Computed values

Within DFT (r2SCAN), orthorhombic Hf4O (#43) is found to have a states at Fermi level with spin-orbit coupling of 0.43 per eV per atom and a cohesive energy with spin-orbit coupling of 6.56 eV/atom. Within r2SCAN+rVV10, orthorhombic Cs3HgBr6 (#36) is found to have a states at Fermi level with spin-orbit coupling of 0.04 per eV per atom. Within DFT (r2SCAN), tetragonal VNi9Sn2 (#123) is found to have a states at Fermi level with spin-orbit coupling of 0.39 per eV per atom. Cr2CoPt9 (P4/mmm) was studied in DFT (r2SCAN), where its states at Fermi level with spin-orbit coupling equals 1.05 per eV per atom and its cohesive energy with spin-orbit coupling equals 5.08 eV/atom.